First-principles data

the alpha-Pd3Nb(100) surface (film thickness 3.9 Å) was studied in r²SCAN, where its work function Φ equals 4.88 eV.